Calculated properties

According to r²SCAN, Zr2CrPd (P4/mmm) has a R at λ = 450 nm of 47 %, a R at λ = 550 nm of 57 %, a R at λ = 633 nm of 55 % and a R at λ = 650 nm of 56 %.

According to r²SCAN, Zr4Ta3 (P6/mmm) has a R at λ = 450 nm of 58 %, a R at λ = 550 nm of 59 %, a R at λ = 633 nm of 61 % and a R at λ = 650 nm of 60 %.

At the r²SCAN level, MgAl2Ge2 (P-3m1) shows a R at λ = 450 nm of 60 %, a R at λ = 550 nm of 52 %, a R at λ = 633 nm of 48 % and a R at λ = 650 nm of 47 %.

At the r²SCAN level, IrTeSe2 (P1) shows a R at λ = 450 nm of 44 %, a R at λ = 550 nm of 45 %, a R at λ = 633 nm of 44 % and a R at λ = 650 nm of 44 %.

According to r²SCAN, Nb2Co3Ga (P63/mmc) has a R at λ = 450 nm of 57 %, a R at λ = 550 nm of 58 %, a R at λ = 633 nm of 59 % and a R at λ = 650 nm of 59 %.

At the r²SCAN level, TiNbMo (I4mm) shows a R at λ = 450 nm of 58 %, a R at λ = 550 nm of 60 %, a R at λ = 633 nm of 59 % and a R at λ = 650 nm of 60 %.

At the r2SCAN+rVV10 level, K2AgSnBr6 (I4/m) shows a R at λ = 450 nm of 13 %, a R at λ = 550 nm of 8 %, a R at λ = 633 nm of 16 % and a R at λ = 650 nm of 18 %.

At the r²SCAN level, Ag4BiP10 (R3m) shows a R at λ = 450 nm of 38 %, a R at λ = 550 nm of 36 %, a R at λ = 633 nm of 35 % and a R at λ = 650 nm of 35 %.

At the r²SCAN level, CaZrRh (P4/nmm) shows a R at λ = 450 nm of 40 %, a R at λ = 550 nm of 37 %, a R at λ = 633 nm of 50 % and a R at λ = 650 nm of 53 %.

According to r²SCAN, La2Pd4ZnGe3 (P-4m2) has a R at λ = 450 nm of 41 %, a R at λ = 550 nm of 48 %, a R at λ = 633 nm of 53 % and a R at λ = 650 nm of 54 %.

At the r²SCAN level, La2SnSi2 (Cmmm) shows a R at λ = 450 nm of 46 %, a R at λ = 550 nm of 57 %, a R at λ = 633 nm of 58 % and a R at λ = 650 nm of 57 %.

According to r²SCAN, Y6Ru5Pt (Immm) has a R at λ = 450 nm of 37 %, a R at λ = 550 nm of 43 %, a R at λ = 633 nm of 53 % and a R at λ = 650 nm of 54 %.